Calculated properties

We ran r2SCAN+SOC on HfZrW2Ag2 [Imma, #74] (remark: doubtful: it includes the strain energy of another functional's geometry) and found that its mixing energy relative to HfWAg and ZrWAg in the P4/nmm structure is 4.497 meV atom⁻¹. When HfZr3W4Ag4 [I4mm, #107] is calculated with PBEsol (remark: doubtful: the reference from which the result counts may be unsound), the mixing energy relative to HfWAg and ZrWAg in the P4/nmm structure is -1.878 meV atom⁻¹.